DFT results

DFT (PBEsol) predicts that Zr2Ti2BiSb (I4mm) has a calculated band gap of 0.00 eV.